## CH₃CH₂CH₃(ads) → CH₃CH₂CH₂(ads) + H(ads) on the Mo(321) surface
harmonic transition-state theory on RPBE//rev-vdW-DF2 results
remark: the reactant is unbound in this method, so this means little
log10 k_fwd (s⁻¹) at 200 °C: 7.4
log10 k_fwd (s⁻¹) at 300 °C: 8.3
log10 k_fwd (s⁻¹) at 400 °C: 9.0

## cyclo[C(CH₂CH₃)CH(O)CHCHCHCH](ads) + O(ads) → cyclo[C(CH₂CH₂)CH(O)CHCHCHCH](ads) + OH(ads) on Ru(101̄5)
harmonic transition-state theory on optB88-vdW//rev-vdW-DF2 results
remark: the same calculation in rev-vdW-DF2 missed its lab check on barriers
log10 of the forward rate coefficient in s⁻¹ per surface site at 200 °C, for unit coverages of the reactants: -4.5
log10 of the forward rate coefficient in s⁻¹ per surface site at 300 °C, for unit coverages of the reactants: -1.5
log10 of the forward rate coefficient in s⁻¹ per surface site at 400 °C, for unit coverages of the reactants: 0.6
log10(k_rev/s⁻¹) at 300 °C, per site at unit coverages: -1.2